Formula & Theory & Formation energy relative to the atom in crystalline Si [eV] & Energy change in the hop [eV] \\
\hline
Si hopping along Si²⁺-S(for O)-Si⁴⁺ at a Si(001)/SiO2 interface, model A (across 19: Si-O-Si 144°) & PET-MAD (a learned potential) & 3.54 & 0.519 \\